Calculated properties

Calculations on one impact of a neutral 50 eV Ar atom on Si(111) fully capped with H on top Si sites, 7.8 nm⁻² of which have been exchanged for F (polar angle 0°, aim 0.1 Å from highest Si, trajectory clearing F at 1.6 Å above the top by 0.10 Å and Si at the top by 0.10 Å, T$_{slab}$ = 0 K, at F$_{max}$ on the projectile) with r2SCAN+rVV10 on r2SCAN geometries (remark: not checked against measurements; one trajectory, not a mean) yield a potential energy (relative to the slab at rest and the projectile far away) of 23.06 eV.

Calculations on an In atom (with a share of the trapped electrons; neighbours O at 2.11, 2.21, 2.23 and 2.24 Å; nearest metal In at 2.81 Å; 2.28 Å from the defect) at an O vacancy holding one H (charge -1; as H on metal; the missing O was bonded to 4 In; nearest metals In at 2.0 Å, In at 2.3 Å, In at 2.3 Å, In at 2.3 Å and In at 3.6 Å) in a-In-Ga-O (cation ratio In:Ga = 3:1) with LAK on r2SCAN geometries (remark: such values missed their lab check, which had only other elements; a learned potential made the glass; it may ionize in a larger cell; metals trap two of the electrons, and in HSE06 such forms are almost never as stable as charge +1; the sign means little, as η is near 1) yield a quadrupole coupling C_Q of ¹¹⁵In of -322 MHz and a field-gradient asymmetry η of 0.85.

Calculations on Si on In's site next to interstitial H in zinc-blende InP (F-43m) (charge 0, C3v symmetry, local vibrational mode: the 3rd highest of 7, 2-fold degenerate) with DFT (r2SCAN) yield a harmonic wavenumber of 437 cm-1, a harmonic wavenumber (64-site cell, one k-point) of 431 cm-1 and a harmonic wavenumber (³⁰Si in place of ²⁸Si at the defect's Si) of 429 cm-1.

With DD-RSH-CAM, we obtain for tin substituting for silicon in alpha-Si$_{3}$N$_{4}$ (substitutional on Wyckoff letter c (multiplicity 6), nitrogen coordination number 4, mean neighbour distance 1.74 Å) (remark: this charge state isn't settled) a distance from the Sn atom to its nearest neighbour, N (charge -4) of 2.09 Å and a displacement of the Sn atom from the lattice site (charge -4) of 0.50 Å.

Calculations on perovskite SrZrO$_{3}$ with 1 Y_Zr and 1 Nb_Zr substitutions in 8 formula units (lowest-energy config. found, stress = 0, SG P-1) with DFT-PBEsol (remark: not checked against measurements) yield a lowest zone-center optical phonon (40-atom cell, no LO-TO splitting) of 63 cm-1 and a highest zone-center optical phonon (40-atom cell, no LO-TO splitting) of 774 cm-1.

With HSE06-D3//r2SCAN+rVV10, we obtain for Cl$_{2}$ adsorbate on the (110) face of fluorinated rutile TiO$_{2}$, 5.2 terminal F/nm² and 5.2 bridging F/nm² (non-dissociative adsorption, θ = 0.87 nm⁻²) (remark: not checked against measurements; depends on the slab's thickness; the surface is metastable, as it has a lower form) an adsorption energy (negative if bound) of -0.31 eV.

Calculations on CO2 adsorbed on Ir(111) precovered with 7.8 CO per nm² (1.03 nm² cell) with r2SCAN+rVV10//rev-vdW-DF2 (remark: the same calculation in rev-vdW-DF2 missed its lab check on clean surfaces) yield an adsorption energy (negative if bound) of -0.24 eV and a change in adsorption energy from the clean surface (positive if weaker) of 0.02 eV.

With HSE06//r2SCAN+rVV10, we obtain for the removal of one surface atom as GeCl4(g) on Ge(111):H, one H on each top Ge atom, after substituting Cl for 7.2 H per nm² (1.25 nm² slab cell) (remark: not checked against measurements; an upper bound) a removal energy (at the easiest site found, with any ligands taken from the surface) of 4.47 eV.

With RPBE//r2SCAN+rVV10, we obtain for the etch step (*O)SiF3 + HF(g) + HF(g) → *OH + HF(g) + SiF4(g) (HF breaking the last Si-O back bond, with a second HF as the proton's relay; once the site has reacted with 2 HF) on (101) face of α-cristobalite SiO$_{2}$ carrying 4.9 NH$_{2}$ per nm² (A$_{cell}$ = 1.63 nm²) (remark: not checked against measurements; the surface is metastable, as it has a lower form) a reaction energy (from the separated reactants to the separated products) of -0.31 eV, a reaction energy (from the separated reactants to the separated products, at the best site found) of -0.45 eV and a reaction energy (from the separated reactants to the adsorbed products, before desorption) of -0.54 eV.

Calculations on an ordered monolayer of the carboxylic acid C7HF5O2 (R-COOH → RCOO* + ½ H2, R = pentafluorophenyl) on clean Al(111) single-crystal surface (grafting density 3.63 molecules/nm², 2 per simulation cell) with rev-vdW-DF2 (remark: not checked against measurements) yield a work function of the uncoated surface of 4.24 eV.

With ωB97M-V/SMD//B3LYP-D4, we obtain for the fifth transition state in the aqueous cleavage of the Si-N bond of SiF3-NHSiH3 (a cluster model of silicon nitride) by acid hydrolysis with H3O⁺ (2 further explicit waters, etchant at 1 mol/L, associative path; at this point: Si-N breaks and 2 H transfers) a Si-N Wiberg bond order (bond to the leaving group) of 0.06, an intrinsic atomic orbital charge on the central Si of 2.13 e and an intrinsic atomic orbital charge on the leaving N of -1.02 e.

With DFT (r2SCAN), we obtain for interstitial C at the coincidence interface of tetragonal MoSi2(110) with O-terminated α-quartz SiO2(0001) (1 solute per 1.59 nm², 9:7 surface unit cell match, twist angle 19°, SiO$_{2}$ strain 4.4% and 4%) (remark: this method missed its lab check; an idealized interface, with no sites tried inside the SiO2; the partner has distorted; the conductor would break within itself first; the fracture surfaces are metastable; the bare oxygen-rich face may have a lower form) a Rice-Wang change in the work of separation per solute atom (negative if embrittling) (solute on the MoSi2 fracture surface) of -0.04 eV and a change in the work of separation per area (solute on the MoSi2 fracture surface) of 0.00 J/m².